DFT results

cubic Na₂S, (111) surface plane, 15.1 Å slab
functional: MACE-MPA-0 (machine-learned potential)
specific surface energy: 0.31 J/m^2

beta-Ge3N4 in P63/m
functional: LDA
remark: doubtful: it includes the strain energy of another functional's geometry
enthalpy of formation: -0.41 eV per atom
experiment: Ge3N4 (phase not stated): formation enthalpy = -15.7 kcal/mol, or -0.0973 eV/atom (298 K)

SnPbSeTe in P4/nmm, (100) surface, 8.8 Å film
functional: HSE06
calculated lowest direct bandgap: 1.168 eV

ScAlN2 in P4/mmm, (110) surface, 8.5 Å film
functional: HSE06
CBM depth below vacuum: 1.61 eV

FeCl3 in P312, sheet, 1 layer
functional: PBEsol
largest local magnetic moment (spin contribution): 3.902 μB

In₂AlSb₃ in I-4m2, (100) surface plane, 9.1 Å slab
functional: PBE+D3
E_vac − E_VBM: 4.60 eV

MgBeO₂ in P3m1, (11-20) surface plane, 13.5 Å slab
functional: LDA
remark: doubtful: it includes the strain energy of another functional's geometry
specific surface energy: 1.03 J/m^2

L12 Cu3Au in Pm-3m
functional: r2SCAN
density of states within about 0.2 eV of the Fermi energy: 0.302 states/eV per atom

CaMg₂Sb₂ in P-3m1, (0001) surface plane, 22.4 Å slab
functional: PBE
remark: doubtful: it includes the strain energy of another functional's geometry
specific surface energy: 0.60 J/m^2

SnGeTe₂ in P4/mmm, (110) surface plane, 12.2 Å slab
functional: PBEsol
CBM depth below vacuum: 3.85 eV

RuIrSi₂ in P4/mmm, Ni substituting for Ir (Ni_Ir), 1 out of 8
functional: MACE-MPA-0 (machine-learned potential)
energy of substitution: 0.36 eV

Sn₂SSe in R-3m, neutral missing S atom (V_S), vs. pure elements, 28 atoms/cell
functional: MACE-MPA-0 (machine-learned potential)
energy of formation: 1.09 eV